Calculated properties

- lithium mercury chloride (Li₂HgCl₄) (I-42m, no. 121): PBEsol mean atomic volume 24 A^3/atom